crystal & symmetry & functional & remark & mixing energy relative to Pd$_3$FeAg$_2$ and Pd$_3$CoAg$_2$ in the P4/mmm structure [meV atom⁻¹] \\
\hline
Pd$_6$FeCoAg$_4$ intermetallic & I4/mmm & rVV10 & not the ground state; doubtful: it includes the strain energy of another functional's geometry & -9.508 \\